Calculated properties

Crystal, Symmetry, System, Functional, Remark, Result
monoclinic HfO2, P21/c, "Sr on Hf's site next to interstitial Cu, charge +2, spin 1/2, about C1 symmetry, nucleus: Hf with 7 O at 2.01 to 2.33 Å, 2.08 Å from the atom with the most spin", r2SCAN on HSE06 geometries, -, Voronoi atomic spin population ρ -0.012 electrons
SnSe2-supported ZrSSe layer (S-Zr-Se upward) in AbC CaB registry, -, "stacking order: bottom → top, anions: uppercase, in-plane lattices: strained to match", r2SCAN+rVV10, not checked against measurements, total energy relative to the AbC AbC-stacked bilayer 73.92 meV per unit cell; interlayer distance between facing atomic planes 3.687 angstrom; electrostatic potential jump from the vacuum below to the vacuum above -182.6 mV
a-InGaZnO4 obtained at a quenching rate of 3 K ps⁻¹, -, "O atom (bonded to 1 In, 1 Ga and 1 Zn; 3.75 Å from the defect) at interstitial H (charge +1; as a hydroxyl; nearest metals Zn at 2.3 Å, Zn at 2.4 Å, Zn at 2.5 Å, Ga at 2.6 Å and In at 2.9 Å)", LAK on r2SCAN geometries, such values missed their lab check; a learned potential made the glass; includes a lasting rearrangement of the glass, ¹⁷O quadrupolar coupling constant C_Q 4.75 MHz
silicon (100) surface in the 2×1 reconstruction with one fluorine atom at each end of every dimer, -, "etch step (*Si)2(*SiF)SiF + HF(g) → (*Si)2SiF2 + *SiHF (HF breaking the Si-Si dimer bond; biaxially strained by +2%), A_cell = 1.23 nm²", transition-state theory on HSE06-D3(BJ)//r2SCAN+rVV10, r2SCAN+rVV10 missed its lab check on barriers, log₁₀[k(25 °C)/s⁻¹] for reaction from the adsorbed complex -13.1; log₁₀[k(250 °C)/s⁻¹] for reaction from the adsorbed complex -2.2; log₁₀[k(600 °C)/s⁻¹] for reaction from the adsorbed complex 3.7
amorphous InGaZnO_x (In/Ga/Zn molar ratio 1/2/1), -, "Ga atom (bonded to 4 O; 3.92 Å from the defect) at interstitial H (charge +1; as a hydroxyl; nearest metals Ga at 2.3 Å, Ga at 2.4 Å, In at 2.8 Å, Ga at 2.9 Å and In at 3.0 Å)", DFT-r2SCAN, such values missed their lab check; a learned potential made the glass; includes a lasting rearrangement of the glass, ⁷¹Ga quadrupole coupling C_Q (eQV_zz/h) -12.7 MHz; η (EFG) 0.16
bare Al(111), -, "band of the antisymmetric Mo-C stretch of C bonded to Mo and O (3 modes per cell) at the reacting site after the step Mo(CO)6 → Mo(CO)5* + CO*, 1.1 nm² cell", r2SCAN+rVV10, not checked against measurements; the product may have lower forms, infrared intensity per cell for polarization perpendicular to the surface 0.0 km/mol
F-43m GaAs host with boron incorporated at 1.56% of the gallium lattice positions (3.4×10²⁰ cm⁻³), -, "periodic neutral impurities, r2SCAN lattice of the undoped host, spin-orbit coupling neglected", LAK on r2SCAN geometries, not checked against measurements, doping-induced valence band edge shift (aligned at the host cores) 0.000 eV; Bloch spectral weight of the VB edge 99 %; B contribution to the valence band maximum 0.2 %; ΔEC on doping (host-core aligned) -0.078 eV; band-unfolding weight of the CBM state 86 %; boron character of the conduction band edge 2.7 %
nickel monosilicide, "Pnma, orthorhombic", "hafnium diffusing by the vacancy mechanism, Ni sublattice, paired with V_Ni, lattice parameters b < a < c, rich limits at the elemental references or the onset of spontaneous vacancy formation, other compounds not considered", PBEsol on r2SCAN geometries, the same calculation in r2SCAN missed its lab check; an upper bound; diffusion in real samples may be far faster, "Ea for diffusion, equilibrium cv, Ni-rich 3.49 eV; Ea for diffusion, equilibrium cv, Si-rich 2.31 eV"